(100)-oriented B4 Er1 Mo1 surface (No. 55), terminated by B (out of ErMoB), with B, ErMo (out of ErMoB) and B beneath by DFT (r2SCAN) -> surface energy per unit area 3.0 J/m²
(100)-oriented Ge2 Hf1 Sc1 surface (No. 38), HfGe-terminated, with ScGe beneath by DFT (r2SCAN) -> WF 3.7 eV
(110)-oriented O4 Ta1 V1 surface (No. 109), terminated by 2 O, with TaV beneath by r²SCAN+U -> occupied surface-state energy referenced to the valence band top 0.24 eV, azimuthally averaged tensile surface stress 0.7 N/m
Th3Au3Pb4 (I-43d), Au and Pb on each other's sites, charge: 0 by DFT (r2SCAN) -> formation energy of a close antisite pair 1.22 eV